DFT results

Within DFT (r2SCAN), KPbBiF8 (#82) is found to have a net spin moment of 0.00 μB/atom. Within r2SCAN+rVV10, Tl2SeO3 (#12) is found to have a net spin moment of 0.00 μB/atom. orthorhombic Ti2NbAl was studied in DFT (r2SCAN), where its net spin moment equals 0.00 μB/atom. La2Bi3Te3I9 (#157) was studied in HSE06+D3, where its net spin moment equals 0.00 μB/atom. Within DFT (PBEsol), NaLi2Br3 (#36) is found to have a net spin moment of 0.00 μB/atom. CsBiO2 (#99) was studied in DFT (r2SCAN), where its net spin moment equals 0.00 μB/atom. Within vdW-DF3-opt2, K2Ag3Cl (#150) is found to have a net spin moment of 0.00 μB/atom. Ti3Ni15Ru5P6 (Cm) was studied in DFT (PBEsol), where its net spin moment equals 0.00 μB/atom.